Within r²SCAN, CaRhIn (P-62m) is found to have a shear modulus of 29.9 GPa, a Young's modulus of 79.9 GPa, a Poisson ratio of 0.34, a density of 6.62 g/cm³, a hydrostatic bulk modulus of 80.6 GPa and a universal anisotropy index of 0.40.
Within r²SCAN, the Mössbauer signal from 119Sn nuclei in SnZr3 (Pmmn) is found to have an isomer shift against CaSnO3 or SnO2 (Sn) of 1.51 mm/s, a quadrupole splitting (Sn) of 0.38 mm/s, a field gradient Vzz (Sn) of 3.96 ×10²¹ V/m² and a field gradient's asymmetry (Sn) of 0.98.
Within r²SCAN, AlRuSc4 (F-43m) is found to have a wavelength (dip in reflectance) of 670 nm and a reflectance (dip in reflectance) of 53 %.
Within r²SCAN+rVV10, BeNaCl3 (P-1) is found to have a distance to the next valence band of 0.00 eV.
InCu2LaSi (P4/nmm) was studied in r²SCAN, where its interband ε2 (0.5 eV) equals 34, its interband ε2 (0.75 eV) equals 29, its interband ε2 (1 eV) equals 22, its interband ε2 (1.25 eV) equals 16, its interband ε2 (1.5 eV) equals 12 and its interband ε2 (2 eV) equals 16.
Within r²SCAN, Rh2PrGe2 (I4/mmm) (remark: 4f levels left out) is found to have a calculated band gap of 0.00 eV.
Within r²SCAN, Pt2PdNi (R-3m) is found to have a mean Bader charge (Ni) of 0.48 e, a mean Bader charge (Pd) of 0.04 e and a mean Bader charge (Pt) of -0.26 e.
ZnCd2TeO6 (R3) was studied in r²SCAN + SOC, where its valence spin splitting equals 16 meV and its conduction spin splitting equals 0.00 meV.
Within r²SCAN, Al3Au4Cu2 (C2/c) is found to have a mean Bader charge (Cu) of -0.17 e, a mean Bader charge (Au) of -1.30 e and a mean Bader charge (Al) of 1.85 e.
PaAcSr2P4 (P2/m) was studied in r²SCAN + SOC, where its r2SCAN gap with the coupling equals 0.53 eV.
AuInAs2 (P2/m) was studied in r²SCAN, where its unscreened plasma energy of free electrons equals 5.71 eV, its least unscreened plasma energy over polarisations equals 3.99 eV, its lowest plasmon equals 15.02 eV, its plasmonic quality −ε1/ε2 at 633 nm equals 0.29, its sunlight absorbed by an opaque piece equals 34 % and its daylight through a 10 nm film equals 19 %.
Within r²SCAN+rVV10, the Mössbauer signal from 237Np nuclei in NpSr2Rb3S6 (C2/m) is found to have an isomer shift against NpAl2 (Np) of -19 mm/s.
Al3Cu2 (R-3m) was studied in r²SCAN, where its electrons per atom (filled shells, Cu 3d) equals 9.7, its band centre from the Fermi level (filled shells, Cu 3d) equals -3.87 eV, its electrons per atom (filled shells, Al 3p) equals 2.4 and its band centre from the Fermi level (filled shells, Al 3p) equals -4.46 eV.
GaTa5 (Cmmm) was studied in r²SCAN, where its resistivity times mean free path along worst axis equals 16.3 ×10⁻¹⁶ Ω m².
Ga2Ni2Mg (P-3m1) was studied in r²SCAN, where its quadrupole coupling size (Ga) equals 40.3 MHz and its highest NQR line (Ga) equals 20.2 MHz.
Within r²SCAN, RhPSe (Pca21) is found to have a nearest neighbours (P–Se) of 2.31 Å and a nearest neighbours (Rh–P) of 2.34 Å.
PuY3Cs3O8 (R-3m) was studied in r²SCAN+U, where its net moment equals 0.27 μB per atom.
Pd2BiTe (P-6m2) was studied in r²SCAN, where its nearest neighbours (Pd–Pd) equals 2.83 Å, its nearest neighbours (Pd–Te) equals 2.83 Å and its nearest neighbours (Pd–Bi) equals 2.84 Å.
Within r²SCAN, Ga6Fe6La (Immm) is found to have an electrons per atom (filled shells, Ga 4s) of 1.2, a band centre from the Fermi level (filled shells, Ga 4s) of -6.45 eV, an electrons per atom (filled shells, Ga 4p) of 2.3 and a band centre from the Fermi level (filled shells, Ga 4p) of -3.47 eV.
Dy2GeTaN5 (Cmc21) was studied in r²SCAN, where its volume equals 12.0 Å³ per atom.
Within r²SCAN, In2RhNiMg2Li2 (P-4m2) is found to have a field gradient Vzz (In) of 1.59 ×10²¹ V/m², a field gradient's asymmetry (In) of 0.86, a quadrupole coupling size (In) of 29.7 MHz and a highest NQR line (In) of 4.64 MHz.
CoK2FrO2 (I4/mmm) was studied in r²SCAN, where its quadrupole coupling size (O) equals 0.349 MHz and its highest NQR line (O) equals 0.105 MHz.
Within r²SCAN, RuLa3Si3 (C2/m) is found to have a volume of 23.8 Å³ per atom.
Within r²SCAN, Hf4FeNi (I422) is found to have a largest spin moment within a sphere of 1.30 μB.
VAs2O7 (P21) was studied in r²SCAN+U shifted to the HSE06 gap, where its onset of direct absorption at 1 per μm equals 3.14 eV, its calculated onset above band gap equals 0.05 eV, its onset of direct absorption at 10 per μm equals 4.58 eV, its direct absorption at 589 nm equals 0.00 per μm and its efficiency of an ideal solar cell 0.5 μm thick by direct absorption equals 1.9 %.
Within HSE, C7H12Cl3NO4 (P-1) is found to have a calculated band gap of 6.00 eV.
PuCa4H10 (R-3m) was studied in r²SCAN, where its site moments (Pu) equals 4.47 μB.
YCeBr3 (C2/m) was studied in r²SCAN+rVV10, where its net moment equals 0.00 μB per atom.
Within r²SCAN, Al2Ca2O5 (Fmmm) is found to have a mean electron mass of 0.49 electron masses.
InMg4Sr (Pmma) was studied in r²SCAN, where its interband ε2 (3 eV) equals 6.5 and its interband ε2 (5 eV) equals 1.9.
Within r²SCAN, Ca3Th2ZrP6 (C2/m) is found to have a volume of 24.3 Å³ per atom.
Within r²SCAN, ordered LaMg0.5Zn1.5Ge2 (P-4m2) is found to have a mean interband ε2 from 800 to 2500 nm of 28.